First-principles data

## Er [P6₃/mmc, no. 194]
BLYP results
remark: 4f moments left out
spin contribution to the Er magnetic moment: 0.00 μB
expt.: ordered moment 9 μB (hcp, for Er, neutron diffraction)